First-principles data

| compound | symmetry | theory | result |
|---|---|---|---|
| PbSiH<sub>2</sub>F<sub>8</sub> | C2/m, #12 | r2SCAN shifted to the HSE06 gap + spin-orbit coupling | refractive index at 589 nm (nearly perpendicular to the bc plane) 1.52; refractive index at 589 nm (along b) 1.52; refractive index at 589 nm (at 3° from c) 1.60 |
| monoclinic UI3Cl | C2/m, No. 12 | r2SCAN+rVV10 | mean Bader charge (U) 2.07 e; mean Bader charge (I) -0.50 e; mean Bader charge (Cl) -0.57 e |
| Ca<sub>2</sub>Cu<sub>3</sub>AlSi<sub>4</sub> | P-4m2, #115 | r2SCAN | interband ε2 (3 eV) 17; interband ε2 (5 eV) 7.9 |
| Pt<sub>4</sub>Cu<sub>3</sub>Al | I4/mmm, #139 | r2SCAN | shear modulus 68.5 GPa; Young's modulus 186 GPa; Poisson ratio 0.36; density 15.2 g/cm³; hydrostatic bulk modulus 212 GPa; universal anisotropy index 1.9 |
| Ca3Al2Sn3 | Pnma | r2SCAN | states at the Fermi level per eV per atom of its element (Ca 3d) 0.039; states at the Fermi level per eV per atom of its element (Al 3p) 0.026; states at the Fermi level per eV per atom of its element (Sn 5s) 0.005; states at the Fermi level per eV per atom of its element (Sn 5p) 0.066 |
| MgNiAl<sub>9</sub> | P6<sub>3</sub>/mmc, #194 | r2SCAN | interband ε2 (3 eV) 17; interband ε2 (5 eV) 3.2 |
| K<sub>2</sub>PbTe<sub>3</sub>O<sub>12</sub> | R-3m, #166 | r2SCAN | electron mass (in the ab plane) 0.37 m_e; electron mass (along c) 0.36 m_e |
| LaRe2Si2 | Imma | r2SCAN | interband ε2 (0.5 eV) 28; interband ε2 (0.75 eV) 19; interband ε2 (1 eV) 25; interband ε2 (1.25 eV) 19; interband ε2 (1.5 eV) 16; interband ε2 (2 eV) 19 |
| LaAuZn<sub>11</sub> | C2/m, #12 | r2SCAN | field gradient Vzz (La) 4.77 ×10²¹ V/m²; field gradient's asymmetry (La) 0.72; quadrupole coupling size (La) 23.7 MHz; highest NQR line (La) 4.81 MHz |
| RbLaO<sub>2</sub> | P6<sub>3</sub>/mmc, #194 | r2SCAN | electron mass (in the ab plane) 0.87 m_e; electron mass (along c) 0.73 m_e |
| Mg<sub>2</sub>PtIrO<sub>8</sub> | Cmmm, #65 | r2SCAN | sizes of spin moments (with spin-orbit coupling, Pt) 0.25 μB |
| ZrTa<sub>2</sub>P | Cmcm, #63 | r2SCAN | interband ε2 (0.5 eV) 36; interband ε2 (0.75 eV) 35; interband ε2 (1 eV) 32; interband ε2 (1.25 eV) 30; interband ε2 (1.5 eV) 28; interband ε2 (2 eV) 22 |
| AgCrO<sub>4</sub> | P2<sub>1</sub>/c, #14 | r2SCAN | volume 14.2 Å³ per atom |
| Nb<sub>4</sub>GaC<sub>2</sub> | Cmcm, #63 | r2SCAN | permittivity at 633 nm (ε1) 0.63; permittivity at 633 nm (ε2) 22 |
| CaGeI<sub>4</sub> | C2/m, #12 | r2SCAN + spin-orbit coupling | valence spin splitting 0.00 meV; valence spin splitting coefficient α 0.00 eV Å; conduction spin splitting 0.00 meV; conduction spin splitting coefficient α 0.00 eV Å |
| La<sub>2</sub>ScTaO<sub>7</sub> | Imma, #74 | r2SCAN | distance to the next valence band 0.01 eV |